Calculated properties

Task: estimate the HSE result for PbSc$_2$Te$_4$ (space group Pnma, #62).
Answer: calculated smallest direct gap 1.40 eV

Task: estimate the HSE06+D3 result for Ag$_2$SnTeSe$_2$ (space group Cmc2$_1$, #36).
Answer: calculated smallest direct gap 0.86 eV, density 6.05 g/cm³ and decomposition energy ΔE$_d$ (compound minus competing phases) 86 meV per atom